## B2AsSb (R3m), +1% uniaxial strain along [0001]
PBEsol results
a-axis length: 3.533 angstrom
length of lattice vector c: 17.53 angstrom
calculated density: 5.739 g cm⁻³
average distance from each atom to its closest neighbor: 2.121 angstrom
shortest Sb–X distance (X in the first shell): 2.200 angstrom
longest Sb–neighbour distance in the first coordination sphere: 2.283 angstrom

## tetragonal HfZr2TiO8 (No. 115), at a pressure of 8 GPa
PBEsol results
a-axis length: 3.494 angstrom
length of lattice vector c: 10.10 angstrom
calculated density: 7.231 g cm⁻³
average distance from each atom to its closest neighbor: 2.021 angstrom
shortest Hf–X distance (X in the first shell): 2.040 angstrom
longest Hf–neighbour distance in the first coordination sphere: 2.040 angstrom

## orthorhombic ordered Zr0.5Hf0.5N (No. 59)
PBE results
a-axis length: 3.171 angstrom
length of lattice vector b: 5.468 angstrom
length of lattice vector c: 5.496 angstrom
calculated density: 10.38 g cm⁻³
average distance from each atom to its closest neighbor: 2.271 angstrom
shortest Zr–X distance (X in the first shell): 2.304 angstrom

## Pt6Ge2Si (P-6)
r2SCAN results
a-axis length: 6.640 angstrom
length of lattice vector c: 3.583 angstrom
calculated density: 16.31 g cm⁻³
average distance from each atom to its closest neighbor: 2.464 angstrom
shortest Pt–X distance (X in the first shell): 2.389 angstrom
longest Pt–neighbour distance in the first coordination sphere: 2.981 angstrom

## Ag2InGaTe4 (Fmm2), +3.6% uniaxial strain along [010]
LDA results
a-axis length: 8.777 angstrom
length of lattice vector b: 9.121 angstrom
length of lattice vector c: 12.30 angstrom
calculated density: 6.145 g cm⁻³
average distance from each atom to its closest neighbor: 2.676 angstrom
shortest In–X distance (X in the first shell): 2.813 angstrom

## tetragonal Al4NPAs2 (No. 111), at a pressure of 2 GPa
PBEsol results
a-axis length: 5.238 angstrom
length of lattice vector c: 5.256 angstrom
calculated density: 3.487 g cm⁻³
average distance from each atom to its closest neighbor: 2.133 angstrom
Al-site bond distance averaged over the first neighbor shell: 1.983 angstrom

## monoclinic InGa2AlO6 (No. 8), +1% strain applied along the [010] axis
PBEsol results
a-axis length: 12.36 angstrom
length of lattice vector b: 3.126 angstrom
length of lattice vector c: 5.915 angstrom
calculated density: 5.633 g cm⁻³
average distance from each atom to its closest neighbor: 1.881 angstrom
shortest O–X distance (X in the first shell): 1.830 angstrom

## monoclinic BiS2 (No. 12), biaxial ε∥ = -1%, (001) plane
PBE+D3(BJ) results
a-axis length: 15.64 angstrom
length of lattice vector b: 3.957 angstrom
length of lattice vector c: 11.21 angstrom
calculated density: 6.596 g cm⁻³
average distance from each atom to its closest neighbor: 2.468 angstrom
shortest S–X distance (X in the first shell): 2.050 angstrom

## monoclinic LaLuF6 (No. 10), +0.8% strain applied along the [010] axis
PBE results
a-axis length: 4.483 angstrom
length of lattice vector b: 4.082 angstrom
length of lattice vector c: 6.988 angstrom
calculated density: 5.556 g cm⁻³
average distance from each atom to its closest neighbor: 2.272 angstrom
shortest La–X distance (X in the first shell): 2.242 angstrom

## orthorhombic Hf3Ru2CoAs3 (No. 38)
PBE results
a-axis length: 3.913 angstrom
length of lattice vector b: 11.37 angstrom
length of lattice vector c: 6.425 angstrom
calculated density: 11.86 g cm⁻³
average distance from each atom to its closest neighbor: 2.541 angstrom
shortest Ru–X distance (X in the first shell): 2.525 angstrom

## monoclinic Cu2ScAlO4 (No. 12)
r2SCAN results
a-axis length: 11.46 angstrom
length of lattice vector b: 3.030 angstrom
length of lattice vector c: 5.301 angstrom
calculated density: 4.800 g cm⁻³
average distance from each atom to its closest neighbor: 1.882 angstrom
lattice parameter β (conventional cell): 98.57 degrees

## rhombohedral LiCr3Ag4O8 (No. 166)
PBE+U results
a-axis length: 6.187 angstrom
length of lattice vector c: 16.89 angstrom